At the r²SCAN level, Cr3Al4Ga4 in Cm shows an average of the 12 shortest interatomic distances from the Ga site of 2.698 Å.
At the r²SCAN level, monoclinic Ti2Rh2ZnGa in C2/m, monoclinic shows an average of the 12 shortest interatomic distances from the Ga site of 2.763 Å.